DFT-r2SCAN gives LaAgAu (Pnma) a density of 10.23 g/cm³, a cohesive energy of 4.03 eV/atom and a states at Fermi level of 0.799 per eV per atom.
DFT-r2SCAN gives MnNbO4 (P2_1/c) a density of 5.23 g/cm³ and a cohesive energy of 6.04 eV/atom. In the lab, MnNbO4 (rutile, P42/mnm) shows a density of 5.02 g/cm³ (293 K, pycnometry).
DFT-r2SCAN gives K5Au4Se8Cl (P4/m) a density of 5.40 g/cm³, an energy above competing phases of 45 meV/atom and a cohesive energy of 3.02 eV/atom.
DFT-r2SCAN predicts that monoclinic KClO3 (P21/m) has a density of 2.39 g/cm³ and a cohesive energy of 2.94 eV/atom. As measured, it has a density of 2.32 g/cm³ (monoclinic, specific gravity).
DFT-r2SCAN predicts that SrCa2MoO6 (R3) (NM calculation) has a density of 4.22 g/cm³ and a cohesive energy of 5.72 eV/atom.
DFT-r2SCAN predicts that bcc TeF6 (Im-3m) has a density of 3.00 g/cm³, an energy above competing phases of 17 meV/atom and a cohesive energy of 3.25 eV/atom. In experiments on TeF6 (Im-3m), the density is 3.16 g/cm³ (cubic, 233 K, X-ray lattice constant).
DFT-r2SCAN gives orthorhombic MnAl6 a density of 3.39 g/cm³, an energy above competing phases of 16 meV/atom, a cohesive energy of 3.66 eV/atom and a states at Fermi level of 0.30 per eV per atom. Experiment gives it a density of 3.307 g/cm³ (X-ray).
DFT-PBE predicts that cubic Rb2KYF6 has a density of 3.23 g/cm³, an energy above competing phases of 29 meV/atom and a cohesive energy of 4.66 eV/atom.
r2SCAN+rVV10 gives BiCuP2Se6 (R-3) a density of 5.33 g/cm³, an energy above competing phases of 5 meV/atom and a cohesive energy of 3.22 eV/atom.
r2SCAN+rVV10 predicts that RhTi3Te5 (R3m) has a density of 6.85 g/cm³, an energy above competing phases of 126 meV/atom, a cohesive energy of 4.37 eV/atom and a states at Fermi level of 0.51 per eV per atom.
DFT-r2SCAN gives PbZr(BO3)2 (R-3) a density of 5.57 g/cm³, an energy above competing phases of 6 meV/atom and a cohesive energy of 6.50 eV/atom.
DFT-PBE predicts that HfNiRhSi (P6_3mc) has a density of 10.19 g/cm³, an energy above competing phases of 69 meV/atom, a cohesive energy of 6.17 eV/atom and a states at Fermi level of 0.55 per eV per atom.
DFT-PBE gives LaZn2Al2 (I4/mmm) a density of 5.36 g/cm³, an energy above competing phases of -78 meV/atom, a cohesive energy of 3.12 eV/atom and a states at Fermi level of 0.33 per eV per atom.
r2SCAN+rVV10 gives RbAg3Te2 (C2/m) a density of 6.55 g/cm³, an energy above competing phases of -19 meV/atom and a cohesive energy of 3.01 eV/atom.
r2SCAN+rVV10 predicts that Sr3Bi2 (R-3c) has a density of 4.96 g/cm³, an energy above competing phases of 100 meV/atom and a cohesive energy of 3.20 eV/atom.
DFT-r2SCAN predicts that full-Heusler Ru2VSi has a density of 9.10 g/cm³, a cohesive energy of 6.13 eV/atom and a states at Fermi level of 0.51 per eV per atom.
DFT-PBE predicts that K2TiReO6 (Fm-3m) has a density of 5.60 g/cm³, an energy above competing phases of 84 meV/atom, a cohesive energy of 5.52 eV/atom and a states at Fermi level of 0.20 per eV per atom.
DFT-r2SCAN predicts that AgAuTe2Se2 (P2/c) has a density of 7.44 g/cm³, an energy above competing phases of 10 meV/atom, a cohesive energy of 2.74 eV/atom and a states at Fermi level of 0.04 per eV per atom.
DFT-r2SCAN gives Tl2Cd2Te3 (P4_12_12) a density of 6.94 g/cm³, an energy above competing phases of 50 meV/atom and a cohesive energy of 2.30 eV/atom.
DFT-r2SCAN predicts that Sr5CaSn3 (P3m1) has a density of 3.70 g/cm³, an energy above competing phases of 39 meV/atom and a cohesive energy of 3.05 eV/atom.
r2SCAN+rVV10 predicts that Sr3In2As4 (Pnnm) has a density of 5.13 g/cm³, an energy above competing phases of -15 meV/atom and a cohesive energy of 3.66 eV/atom.
r2SCAN+rVV10 gives Sr(OH)Br (P2_13) a density of 3.98 g/cm³, an energy above competing phases of 12 meV/atom and a cohesive energy of 4.36 eV/atom.
DFT-r2SCAN predicts that LiCu2O3 (C2/m) has a density of 5.37 g/cm³, an energy above competing phases of 42 meV/atom, a cohesive energy of 4.05 eV/atom and a states at Fermi level of 0.21 per eV per atom.
DFT-r2SCAN gives CsV2O5 (Pmmn) a density of 3.91 g/cm³, an energy above competing phases of 23 meV/atom and a cohesive energy of 5.61 eV/atom. As measured, CsV2O5 (monoclinic, P21/c) has a density of 3.87 g/cm³.